Calculated properties

m-hafnium(IV) oxide, O-W pair (O_i–W_Hf) / PBE0 (remark: W_Hf–O_i(+2) is lower with its parts further apart) / binding energy (positive if they attract) (W_Hf(+2) + O_i(0) → W_Hf–O_i(+2)) -0.24 eV
α-quartz SiO2 (P3221), interstitial H next to interstitial H / PBE0 (remark: the host may rearrange around H_i–H_i(-2)) / binding energy (positive if they attract) (H_i(-1) + H_i(-1) → H_i–H_i(-2)) -0.63 eV
monoclinic zirconium(IV) oxide (No. 14), O-Cl pair (O_i–Cl_O) / HSE06 hybrid DFT (remark: Cl_O–O_i(+5) has rearranged away from the named sites; the host may rearrange around Cl_O–O_i(+5); Cl_O–O_i(+5) may not be converged; the host may rearrange around Cl_O(+3)) / binding energy (positive if they attract) (Fermi level at the host's own trapped hole's level) 0.05 eV